| Compound | System | Theory | Remark | Equivalent sphere diameter below which it is more stable than the wurtzite (P63mc) phase (at that phase's density) [nm] |
|---|---|---|---|---|
| Wulff-shaped particle of zinc blende (F-43m) ZnO | μ_H2O − E_H2O(gas) = -1.0 eV at 0 K, bulk plus surface energy terms only | LDA on r2SCAN+rVV10 geometries | the same calculation in r2SCAN+rVV10 missed its lab check; rough under about 2 nm | 1.1 |